Task: estimate the SevenNet-l3i5 (machine-learned potential) result for Mg3 O8 Zn5 (Pm, No. 6).
Answer: energy of formation -1.88 eV/atom

Task: estimate the DFT-PBEsol result for Mo5 Ta1 V4 (P4/mmm, No. 123).
Answer: energy of formation -0.12 eV/atom

Q: What does DFT-r2SCAN give for As2 Cd2 Pb1 Sb2 Sn1 (P1, No. 1)?
A: The energy of formation is -0.08 eV/atom.

Task: estimate the DFT-PBEsol result for CrGeO4 (I41md).
Answer: energy of formation -1.83 eV/atom